DFT results

Li2Cr2CS [P4mm] | GGA-PBEsol | ρ: 3.831 g/cm³ | mean NN distance: 2.163 Å | lattice parameter along the a axis: 3.510 Å | unit-cell parameter c: 5.698 Å | average Cr-site bond length (4 nearest neighbors): 2.129 Å